Within HSE06, C substituting for O (CO) in alpha-quartz silica (charge +1, spin 1/2, about C1 symmetry, nucleus: O with 1 C at 1.38 Å and 1 Si at 1.67 Å, 1.38 Å from the atom with the most spin) (remark: this charge is never the stable one) is found to have a Np↑ − Np↓ in the atom's PAW sphere of 0.108 electrons.
Within HSE06, P substituting for O (PO) in monoclinic hafnia in No. 14 (charge 0, spin 1/2, on the O site with 3 Hf at a mean 2.08 Å, about C1 symmetry, nucleus: O with 4 Hf at 2.16 to 2.24 Å, 2.76 Å from the atom with the most spin) (remark: this charge is never the stable one) is found to have a Np↑ − Np↓ in the atom's PAW sphere of 0.051 electrons.